compound  symmetry  case  method  result
MgCd2ZnTe4  I-4  -  DFT (PBE)  a-axis lattice constant 6.480 Å; c lattice constant 12.95 Å; theoretical density 5.037 g cm⁻³; average nearest-neighbor distance ⟨dNN⟩ 2.748 Å; minimum distance from Mg to its nearest neighbors 2.810 Å; longest Mg–X distance (X = first-shell neighbor) 2.810 Å
HfZr2TiO8  Cm  -0.75% biaxial strain in the (010) plane  r2SCAN meta-GGA  a-axis lattice constant 11.03 Å; lattice parameter b 3.979 Å; c lattice constant 7.827 Å; theoretical density 5.549 g cm⁻³; average nearest-neighbor distance ⟨dNN⟩ 2.001 Å; minimum distance from Ti to its nearest neighbors 1.910 Å